## wet-etch reaction in which aqueous HF$_2$⁻ breaks the Ge-Ge bond of germanium modeled as a Ge(OH)$_2$F-GeH$_3$ cluster, microsolvated by 3 extra waters, 1 mol/L etchant, associative route
ωB97M-V/SMD//B3LYP-D4 results
remark: this method missed its lab check
reactant complex (RC) electronic energy relative to infinitely separated reactants: -48.3 kJ/mol
ΔE$_{el}$ (separated reactants → INT1 adduct): -60.4 kJ/mol
electronic energy of the second transition state relative to the separated reactants (Ge-F forms and 2 H transfers): -3.8 kJ/mol
ΔE$_{el}$(separated reactants → adduct IM2): -46.3 kJ/mol
electronic energy of the third transition state relative to the separated reactants (Ge-Ge breaks): 68.9 kJ/mol
ΔE(INT3) from separated reactants, cleaved bond and new group on the center: 53.4 kJ/mol

## α-cristobalite SiO2(101) with 4.9 single silanols per nm², band of the antisymmetric N-C stretch of CH2 bonded to C and N (mixed with the rock of CH3 bonded to C; one mode per cell) at the reacting site after the step O-H* + SiMe3(NEt2) → O-SiMe2(NEt2)* + CH4, 1.6 nm² cell
r2SCAN+rVV10 results
remark: such values missed their lab check in r2SCAN+rVV10; the product may have lower forms
harmonic vibrational frequency: 1150 1/cm

## amorphous InGaZnO_x (In/Ga/Zn molar ratio 1/4/1), O atom (bonded to 3 Ga; 3.43 Å from the defect) at an O vacancy holding one H (charge +1; as H on metal; the missing O was bonded to 2 Ga and 1 Zn; nearest metals Ga at 1.7 Å, Ga at 2.2 Å, Zn at 2.7 Å, Ga at 2.9 Å and Ga at 3.5 Å)
HSE06 on r2SCAN geometries results
remark: such values missed their lab check; a learned potential made the glass
¹⁷O quadrupole coupling C_Q (eQV_zz/h): 5.22 MHz

## Hf–O bond cleavage in HfF$_3$-OHf(OH)$_3$ (a cluster model of HfO$_2$) by HF together with H$_3$O⁺ in aqueous solution, reactants plus 3 explicit H2O, preformed etchant complex conc. 1 M, incoming group attaches to the metal first
ωB97M-V/SMD//B3LYP-D4 results
remark: this method missed its lab check; a structure keeps a stray imaginary mode; includes the metal's uptake of water; the metal may hold too few waters; forms with a further bridge, which can be much lower, were left out
reactant complex (RC) electronic energy relative to infinitely separated reactants: -246.5 kJ/mol

## InP, complex of a magnesium-on-indium substitution and an interstitial hydrogen atom, most favourable atomic arrangement for each defect charge
DD-r2SCAN results
relaxation volume of the defect with charge 0: 8.5 Å^3
biaxial strain coefficient of the formation energy, (001) plane, tensile strain positive, charge state q = 0: -34 meV/%
rate of change of the formation energy with uniaxial-stress tensile strain along [110], q = 0, lowest value over orientations: -19 meV/%
strain derivative of the defect formation energy for uniaxial stress along [110] (tensile strain positive), charge state 0, maximum over defect orientations: -15 meV/%

## a-In-Zn-O (cation ratio In:Zn = 2:1), O atom (bonded to 2 In and 2 Zn; 3.86 Å from the defect) at interstitial H (charge -1; as a hydroxyl; nearest metals In at 2.5 Å, Zn at 2.5 Å, In at 2.6 Å, In at 2.7 Å and In at 3.0 Å)
HSE06 on r2SCAN geometries results
remark: such values missed their lab check; a learned potential made the glass; it may ionize in a larger cell; metals trap two of the electrons, and in HSE06 such forms are almost never as stable as charge +1
¹⁷O quadrupole coupling C_Q (eQV_zz/h): -3.20 MHz

## F on O's site in amorphous In-Zn oxide (In:Zn = 1:5), at an O site originally bonded to Zn at 1.98 Å, Zn at 2.01 Å, In at 2.16 Å, In at 2.23 Å
HSE06 results
remark: a learned potential made the glass; not checked against measurements; one site in one model
Fermi level, counted upwards from the conduction band minimum, at which the ion takes two electrons and parts into a neutral O vacancy and a distant ion (charge +1): 0.62 eV

## (01$\bar{1}$2) GaF$_3$ with one additional GaF$_3$ unit, reaction Ga(C2H5)2* + F* + C2H6(g) → Ga(C2H5)3* + HF(g) at the added Ga atom (originally bonded to 6 F), surface unit cell of 2.01 nm²
r2SCAN+rVV10 results
remark: not checked against measurements; a state may be metastable
ΔE$_{rxn}$ for the ligand-uptake step: 1.88 eV